| Compound | Symmetry | Functional | Magnetic moment [Bohr magnetons per atom] |
|---|---|---|---|
| CoAs2O6 | P-31m | r²SCAN+U+rVV10 | 0.00 |